Computed values

| compound | symmetry | method | remark | result | experiment |
|---|---|---|---|---|---|
| hexagonal B2 Gd1 Ir3 | P6/mmm | DFT (r2SCAN) | the magnetic order is undecided | max. atomic moment 7.18 Bohr magnetons; saturation magnetisation μ_0M_s 0.00 T; magnitude of the spin polarisation of the Fermi-level density of states 0.0 %; E(lowest non-FM order) − E(FM) -3 meV per magnetic atom | - |
| CaMnO3 | Imma | r2SCAN+U | - | ρ 4.61 g cm⁻³ | - |
| orthorhombic Mn7 Rb2 S8 | C222 | DFT (PBE) | - | ρ 3.44 g cm⁻³; energy above the lowest-energy combination of other phases 12 meV per atom; cohesive energy (E_coh) 3.93 eV atom⁻¹ | - |
| orthorhombic Cs1 Cu1 Se3 Zr1 | Cmcm | r2SCAN+rVV10 | - | ρ 5.51 g cm⁻³; energy above the lowest-energy combination of other phases -89 meV per atom; cohesive energy (E_coh) 4.52 eV atom⁻¹ | - |
| TiP2Se3S3 | R3 | DFT (r2SCAN) | - | ρ 3.20 g cm⁻³; energy above the lowest-energy combination of other phases 13 meV per atom; cohesive energy (E_coh) 3.70 eV atom⁻¹ | - |
| cubic MoC | Fm-3m | DFT (PBE) | - | bulk modulus B 336 GPa | - |
| rhombohedral B8 Ta1 W1 | R3m | DFT (r2SCAN) | - | calculated electronic band gap 0.0 eV | - |
| monoclinic Br5 Mn1 Ti1 | Cm | r2SCAN+U+rVV10 | - | E_form -1.3 eV atom⁻¹ | - |
| AsN | Pca21 | r2SCAN+rVV10 | - | E_form 0.3 eV atom⁻¹ | - |
| Tl4PbSe3 | P4/ncc | r2SCAN+rVV10 | - | ρ 9.10 g cm⁻³; energy above the lowest-energy combination of other phases -2 meV per atom; cohesive energy (E_coh) 3.07 eV atom⁻¹ | density = 9.05 g/cm³ (tetragonal, experimental density) |
| orthorhombic Cl2 Co2 O5 Sr3 | Ccce | r2SCAN+U | - | ρ 4.76 g cm⁻³; energy above the lowest-energy combination of other phases -6 meV per atom | - |
| ThSnF6 | P3 | DFT (r2SCAN) | - | electronic dielectric permittivity ε_el (r2SCAN meta-GGA) 2.65 | - |
| monoclinic Cl6 Cr1 Cs2 Pb1 | C2/c | r2SCAN+U+rVV10 | - | mean atomic volume 30 A^3/atom | - |
| orthorhombic Ir2 Si1 | Pnma | DFT (r2SCAN) | - | calculated electronic band gap 0.0 eV | - |
| monoclinic Co1 Fr2 O3 | Cm | r2SCAN+U | - | E_form -1.3 eV atom⁻¹ | - |
| ZrIrTe | P4/nmm | r2SCAN+rVV10 | - | mean atomic volume 21 A^3/atom | - |